DFT results

- Ti2Ni3 (space group Cmcm): r2SCAN meta-GGA volume 12.6 Å³/atom
- rock salt neptunium monoselenide(110) surface, t_film = 10.1 Å: DFT-LDA magnetic moment 2.12 μB/atom
- CoSbTe (space group P21/c): MACE-MPA-0 (machine-learned potential) elastic Debye temperature 321.1 K
- CaPt2AlSi (space group P4/nmm): r2SCAN meta-GGA density of states within about 0.2 eV of the Fermi level 0.551 states/eV per atom
- PbGeSi3 (space group Imm2): SOGGA formation energy 0.24 eV/atom
- Cu4Sn3Pb5 (space group P-43m): HISS computed band gap 0.00 eV
- CdZn2Se3, free-standing 2D crystal: HSEsol ionization potential 6.64 eV
- SrCr2As2 (space group I4/mmm), neutral H interstitial, 25-atom cell: BLYP (remark: not the ground state) density of states within about 0.4 eV of the Fermi level 0.732 states/eV per atom, spin polarisation near the Fermi level -4.80 %, net spin moment of the cell 23.13 μB, largest spin moment on one atom 2.313 μB
- FePt5(110) surface (space group P4/mmm), t_film = 7.7 Å: r2SCAN meta-GGA surface energy 2.07 J/m2
- RuNiGe4 (space group Fmmm), neutral Ge vacancy, supercell size: 24 atoms: r2SCAN meta-GGA density of states within about 0.4 eV of the Fermi level 0.404 states/eV per atom
- Ag3MnF7(010) surface (space group Cm), t_film = 7.1 Å: HSE06 hybrid DFT (remark: doubtful: this k-mesh is coarse for a metal) electron affinity 4.95 eV
- CaMnOS(100) surface (space group Cmc21), t_film = 3.7 Å: r2SCAN meta-GGA (remark: not the ground state; doubtful: the cells may differ in a second way, such as a distortion that only some of them made, so their differences needn't come from the stated change) electron affinity 2.31 eV